formula  symmetry  functional  span between the two doping limits [eV]
ordered Hf0.5Ti0.5O2  No. 18  derived from HSE06, and from the study of doping limits (r2SCAN, against HSE06's band edges)  2.83
YAsTe  No. 62  derived from HSE06, and from the study of doping limits (r2SCAN+rVV10, against HSE06's band edges)  1.57
Na3AlP2  Ibam  derived from HSE06, and from the study of doping limits (r2SCAN+rVV10, against HSE06's band edges)  1.89
ordered Sn0.5Ge0.5Te  No. 6  derived from HSE06, and from the study of doping limits (r2SCAN+rVV10, against HSE06's band edges)  0.42
copper magnesium tin selenide (Cu2MgSnSe4)  No. 82  derived from HSE06, and from the study of doping limits (r2SCAN, against HSE06's band edges)  0.47
lithium strontium phosphide (Li4SrP2)  No. 166  derived from HSE06, and from the study of doping limits (r2SCAN+rVV10, against HSE06's band edges)  2.57
SnGa4Sb2S  No. 121  derived from HSE06, and from the study of doping limits (r2SCAN+rVV10, against HSE06's band edges)  0.04
lithium titanium nitride (Li2TiN2)  No. 164  derived from HSE06, and from the study of doping limits (r2SCAN, against HSE06's band edges)  0.78